DFT results

PbSn<sub>2</sub>ZnO<sub>4</sub> (I4mm, no. 107) / SevenNet-l3i5 (machine-learned potential) / volume: 18.6 Å^3/atom